First-principles data

1. gas-phase dissociative electron attachment e⁻ + SnH3Ph → SnH2Ph + H⁻: r2SCAN-D4//ωB97X-D3(BJ) (remark: not checked against measurements) thermochemical threshold energy at 0 K 2.37 eV
2. LaSn (space group Cmcm), structure optimized with r2SCAN, axes chosen so that b > a > c: LAK ballistic conductance per area (across the (111) plane) 0.382 ×10¹⁵ S/m²
3. initially clean monoclinic HfO$_2$(-111) with 1.5 O per nm² each replaced by 2 Cl, reaction O(surface) + 2 HCl(g) → 2 Cl(surface) + H2O(g), 1.31 nm² supercell: RPBE//r2SCAN+rVV10 (remark: not checked against measurements) mean reaction energy (from zero up to this coverage) -1.24 eV, mean reaction energy (from 0.8 per nm² up to this coverage) -1.14 eV
4. H$_3$PO$_4$-assisted aqueous reaction of H2O with the ring cluster Si(OH)$_2$NH(SiH$_2$NH)$_2$ (a model of silicon nitride) that breaks the Si–N bond of Si(OH)$_2$-NH, with 3 extra explicit water molecules and 1 M etchant, via an associative route: ωB97M-V/SMD//B3LYP-D4 (remark: this method missed its lab check) Gibbs energy of the reactant complex relative to the separated reactants (25 °C) 13.3 kJ/mol, Gibbs energy of the first transition state relative to the separated reactants (Si-O forms, 25 °C) 40.1 kJ/mol, Gibbs energy of the first intermediate relative to the separated reactants (adduct, 25 °C) 21.8 kJ/mol, Gibbs energy of the second intermediate relative to the separated reactants (adduct, 25 °C) 21.4 kJ/mol, Gibbs energy of the third transition state relative to the separated reactants (H transfer, 25 °C) 32.0 kJ/mol, Gibbs energy of the third intermediate relative to the separated reactants (adduct, 25 °C) 22.6 kJ/mol
5. InGaZnO$_4$ (space group P2/m), silicon–vacancy defect pair (Si$_{Ga}$–V$_{Zn}$), Ga and Zn ordered in rows, charge 0, spin 1/2, about C1 symmetry, nucleus: In with 6 O at 2.10 to 2.28 Å, 4.59 Å from the atom with the most spin: PBEsol on HSE06 geometries (remark: this charge is never the stable one; the isotropic part lacks core polarization) isotropic ¹¹⁵In hyperfine coupling a -44.6 MHz, axial ¹¹⁵In hyperfine coupling b (A∥ = a + 2b) 1.34 MHz
6. cubic GaAs, hydrogen interstitial, charge 0, spin 1/2, about C3v symmetry, nucleus: As with 1 H at 1.71 Å and 3 Ga at 2.42 Å, with the most spin: PBEsol on HSE06 geometries (remark: this charge is never the stable one) quadrupole coupling eQVzz/h of ⁷⁵As 92.9 MHz, net spin on the atom (in its Voronoi cell) 0.244 electrons
7. the reaction SiC* → C* + Si* on Mo(110): rev-vdW-DF2 (remark: not checked against measurements) reaction energy (each species adsorbed separately) -0.35 eV
8. H$_2$SO$_4$-aided aqueous reaction of water with the SiO$_2$ model cluster Si(OH)F$_2$-OSiH$_3$ that breaks the Si–O bond, associative mechanism, 3 additional explicit waters, preformed etchant complex at 1 mol/L: LC-ωPBE-D3(BJ)/SMD//B3LYP-D4 (remark: this method missed its lab check) Gibbs energy of the product complex relative to the separated reactants (25 °C) 34.9 kJ/mol